{"compound": "otherwise H-terminated Si(111)", "system": "gain peak (mostly the symmetric Si-H stretch of SiH3 bonded to Si) in the infrared difference spectrum (after less before, reacting groups only, field normal to the surface, 20 cm-1 line width) of the step SiH4(g) → SiH3* + H* (at two neighbouring top atoms (bare Si and bare Si)), 1.2 nm² cell", "method": "r2SCAN+rVV10", "remark": "the product may have lower forms", "harmonic frequency ω [1/cm]": 2199}